Calculated properties

Task: estimate the r2SCAN+rVV10 result for the reaction Si-O + H2 → Si-H + H-O of one molecule with one Si-O bond in La₂Si₂O₇ in the amorphous state (at one 1.64 Å bond picked for a low product, with the attacked Si bonded to 4 O, and the leaving O to 1 Si and 2 La at angles of 96° and 108° to the bond, before the molecule comes) (remark: a learned potential made the glass).
Answer: Bader charge on the attacked Si atom 3.20 e and partial charge (Bader) on the leaving O -1.52 e

Task: estimate the r2SCAN+rVV10 result for the reaction Si-C + HBr → Si-Br + H-C of one molecule with one Si-C bond in amorphous silicon oxycarbide with 9% C and no H (modelled as Si42C10O64) (at one 1.97 Å bond picked for a low product, with the attacked Si bonded to 3 O and 1 C, and the leaving C to 4 Si at angles of 100°, 110° and 111° to the bond, with the molecule beside it, before it reacts) (remark: the glass is a bond-switching model).
Answer: Bader charge on the attacked Si atom 3.12 e, partial charge (Bader) on the leaving C -2.72 e, QTAIM charge of the molecule's Br atom -0.17 e and QTAIM charge of the transferred H atom 0.18 e